Computed values

HSE06 ΔSCF on r2SCAN+rVV10 geometries run on amorphous Al₂O₃ with a surface OH density of 7.2 nm⁻², surface Al atom (bonded to 5 O, and to Cl of the adsorbate; 2.0 Å below the adsorbate-free surface's top heavy atom) beside the adsorbed product of the step O-H* + HfCl4 → O-HfCl3* + HCl, surface concentration Γ = 0.90 nm⁻² (remark: its lab check passed, but had no case like this; one small patch, and a learned potential made the glass; the surface is metastable, as it has a lower form; the product may have lower forms) finished: core-level Al 2p3/2 binding-energy shift (relative to the substrate's own line) = 0.49 eV